Calculated properties

LDA gives CdB4Si (space group Pmmm) a D(E) averaged from about 0.2 eV below to about 0.2 eV above E_F of 0.218 states/eV per atom.
r²SCAN predicts that Cu2Ru (space group #225) has an enthalpy of formation of 0.9 eV/atom.
PET-MAD-S 1.6 (machine-learned potential) predicts that ordered W0.75Mo0.25O3 (space group #107) has a cell volume per atom of 14 A^3/atom.
EAM (force field) predicts that Al2CuCo (space group #156) (remark: doubtful: it relaxed to a cell whose proportions differ from the given one's by over 8%) has a lowest optical-branch frequency at the BZ center (negative for an imaginary mode) of 28.43 cm⁻¹.